Computed values

We ran r2SCAN meta-GGA on Mo4Cs5AsO16 (P-1, triclinic) (no spin) and found that its atomic volume is 20.5 A^3/atom. We ran r²SCAN+rVV10 on W4In3N6 (P-6m2, hexagonal) and found that its magnetization M is 0.00 μB/atom. When NbCoSn (F-43m) is calculated with r2SCAN meta-GGA, the shear elastic modulus is 86 GPa and the Young's modulus E is 220 GPa. We ran r²SCAN+U+rVV10 on a (010) slab of FeO5Cl (C2/c, monoclinic) and found that its specific surface energy is 0.28 J m⁻². We ran r2SCAN meta-GGA on NiFeSi (Pnma, orthorhombic) and found that its shear elastic modulus is 68 GPa and its Young's modulus E is 180 GPa. When a (211) slab of VTiSb4 (P4/mcc, tetragonal) is calculated with r2SCAN meta-GGA, the specific surface energy is 0.74 J m⁻². We ran a fit to the RPA's screening (on r²SCAN's bands) on SnMgO3 (R3c, rhombohedral) and found that its range-separation parameter of the model dielectric function is 1.43 Å⁻¹. We ran r2SCAN meta-GGA on Mn3Nb8O16 (Pmna) and found that its largest site-resolved magnetic moment is 4.21 Bohr magnetons, its μ_0M is 0.00 T, its magnitude of the spin polarisation of the Fermi-level density of states is 0.00 % and its energy advantage of parallel spin alignment over the best alternative arrangement is -5.2 meV per magnetic atom. When ZnYAsO (R-3m, rhombohedral) is calculated with r2SCAN meta-GGA, the magnetization M is 0.00 μB/atom. We ran r²SCAN, with faces that a learned potential relaxed and DFT didn't on KBC7 (P6/mmm, hexagonal) and found that its 5 nm particle formation energy from slabs optimized with a machine learning potential rather than DFT is 0.073 eV/atom. We ran r2SCAN meta-GGA on K3YbO6H6 (C2/c, monoclinic) and found that its computed band gap is 1.08 eV. When Ga24In7TcP32 (P-43m, cubic) is calculated with r²SCANh, the formation energy per atom is -0.47 eV/atom.